Calculations on distrontium copper trioxide (space group Immm, orthorhombic) with r2SCAN+SOC yield a density of states within about 0.4 eV of the Fermi level of 0.124 states/eV per atom.
Calculations on neutral gallium on the copper site (5-fold site) in Ca$_2$Cu$_3$ZnGa$_4$ (space group P-4m2, tetragonal) (30-atom cell) with HISS yield a density of states within about 0.4 eV of the Fermi level of 0.314 states/eV per atom.
With AM05, we obtain for substitutional lanthanum on the barium site (next to 5 Ba and 4 Ga) in Ba$_4$AuGa (space group P4/mmm, tetragonal) (1 in 16) a density of states within about 0.4 eV of the Fermi level of 0.990 states/eV per atom.
Calculations on Si substituting for As in Cu3AsS4 (space group I-42m) (1 in 4) with LDA yield a density of states within about 0.4 eV of the Fermi level of 0.328 states/eV per atom.
With optPBE-vdW, we obtain for ScCu4P2 (space group P42/mnm) a density of states within about 0.4 eV of the Fermi level of 0.263 states/eV per atom.
Calculations on Ti$_3$Ni$_4$Ge$_2$Sn$_2$ (space group Immm, orthorhombic) with TM yield a density of states within about 0.4 eV of the Fermi level of 0.712 states/eV per atom.
With r²SCAN, we obtain for a neutral Si vacancy (6-fold site) in Fe2Si3 (space group P-3m1) (30-atom cell) a density of states within about 0.4 eV of the Fermi level of 0.535 states/eV per atom, a spin polarisation near the Fermi level of -7.16 % and a largest spin moment on one atom of 1.331 μB.
Calculations on HfCoIn$_5$ (space group P4/mmm, tetragonal) with GGA-PBEsol yield a density of states within about 0.4 eV of the Fermi level of 0.479 states/eV per atom.
Calculations on TiRuIr2O8 (space group Imm2) with BLYP yield a density of states within about 0.4 eV of the Fermi level of 0.524 states/eV per atom and an energy of mixing from RuIrO4 and TiIrO4 in the I41md structure of 15.51 meV/atom.
Calculations on Ti$_3$Te (space group Pm-3n, cubic) with LDA yield a density of states within about 0.4 eV of the Fermi level of 1.395 states/eV per atom.
With HSE, we obtain for Mg$_6$PtGa$_2$ (space group P31m, trigonal) a density of states within about 0.4 eV of the Fermi level of 0.297 states/eV per atom.
Calculations on Fe$_5$Co$_6$Ga (space group Immm, orthorhombic) with GGA-PBEsol yield a density of states within about 0.4 eV of the Fermi level of 0.764 states/eV per atom, a spin polarisation near the Fermi level of -54.36 % and a largest spin moment on one atom of 2.789 μB.